DFT results

r2SCAN gives Fe2CoAuN [P4/mmm] an absorption cross section per particle volume (C$_{abs}$/V) for a small sphere immersed in water, 400 to 700 nm of 15 μm²/μm³ and an absorption cross section per particle volume (C$_{abs}$/V) for a small sphere immersed in water, 700 to 1350 nm of 5.7 μm²/μm³.
r²SCAN+rVV10 predicts that RhGeS$_3$ [P2$_1$/m, monoclinic] has a color coordinate L* of 71, an a* of 5, a CIELAB b* of 0.00 and a C* of 5.
r2SCAN gives TiVMnFe [P4mm, tetragonal] a number of 3d electrons per iron atom in filled states of 6.8 and a DOS-weighted average of E − E$_F$ over occupied Fe 3d states of -2.61 eV.
r2SCAN predicts that Sc$_3$Ru$_2$PtGa$_3$ [P$\bar{6}$2m, hexagonal] has a (ρλ)_max (worst transport axis) of 26.1 ×10⁻¹⁶ Ω m².
r2SCAN predicts that Ca$_3$LaAu$_2$ [Pmc2$_1$, orthorhombic] has an Im ε$_{inter}$ at ħω = 3 eV of 3.5 and an Im ε$_{inter}$ at ħω = 5 eV of 4.8.
r²SCAN+U predicts that CoZrSbO$_6$ [P4$_2$nm, tetragonal] has an antiferromagnetic-to-paramagnetic transition temperature of 4.6 K, a mean-field transition temperature T$_{MF}$ of 55 K and a Curie–Weiss θ of -59 K.
r²SCAN+rVV10 gives C₃H₄N₃ORbS₃ [P1̄, #2] a K/G of 2.40, a longitudinal wave velocity of 3.63 km s⁻¹, a shear sound velocity of 1.88 km s⁻¹, an average sound velocity of 2.10 km s⁻¹, a θ$_D$ of 260 K and a minimum lattice thermal conductivity κ$_{min}$ of 0.71 W/m·K.
r2SCAN gives Sr$_7$Y$_6$SF$_{30}$ [R$\bar{3}$, rhombohedral] a K/G of 2.00, a longitudinal wave velocity of 5.65 km s⁻¹, a shear sound velocity of 3.10 km s⁻¹, an average sound velocity of 3.45 km s⁻¹, a θ$_D$ of 432 K and a minimum lattice thermal conductivity κ$_{min}$ of 1.2 W/m·K.